First-principles data

Task: estimate the rev-vdW-DF2//r²SCAN+rVV10 result for the reaction Zr(Me2amd)2* + F* + H(Me2amd)(g) → Zr(Me2amd)3* + HF(g) (Me2amd = N,N'-dimethylacetamidinate) at a top Zr atom (originally bonded to 6 F; already out on the surface, 6.4 Å from its lattice site) on fluorinated monoclinic ZrO2(-111), with 18.0 F per nm² (in a rebuilt form of the surface, 1.33 nm² cell) (remark: not checked against measurements; includes a rearrangement of the surface; the surface has many rebuilt forms, and lower ones may exist; the surface is metastable, as it has a lower form).
Answer: reaction energy of the ligand's uptake 0.59 eV